DFT results

crystal & symmetry & system & method & remark & result \\
\hline
Mg2CdZn3O6 & Pm & neutral Cd interstitial, 24-atom cell, from the pure elements & DFT-HSE06 & doubtful: it includes the strain energy of another functional's geometry & formation enthalpy 4.06 eV \\
HfZr$_{3}$Ti$_{4}$As$_{4}$ & Amm2, orthorhombic & - & DFT (LDA) & - & calculated band-gap energy 0.00 eV \\